{"compound": "reaction MoO2Cl2(g) + H2(g) → Mo(s) + O2(g) + 2 HCl(g)", "method": "RPBE//rev-vdW-DF2", "remark": "this method missed its lab check, putting depositions too far uphill", "electronic energy change of the reaction, ΔE [eV]": 5.47, "ΔG_rxn (200 °C, each gas at 1 bar) [eV]": 4.81, "ΔG_rxn (300 °C, each gas at 1 bar) [eV]": 4.67, "ΔG_rxn (400 °C, each gas at 1 bar) [eV]": 4.54}
{"compound": "reaction Ru(acac)2(CO)2(g) + 2 H2(g) → Ru(s) + 9/2 C2H4(g) + 3 CO2(g)", "system": "acac: acetylacetonate", "method": "RPBE//rev-vdW-DF2", "remark": "this method missed its lab check, putting depositions too far uphill", "electronic energy change of the reaction, ΔE [eV]": 0.51, "ΔG_rxn (200 °C, each gas at 1 bar) [eV]": -2.97, "ΔG_rxn (300 °C, each gas at 1 bar) [eV]": -3.68, "ΔG_rxn (400 °C, each gas at 1 bar) [eV]": -4.38}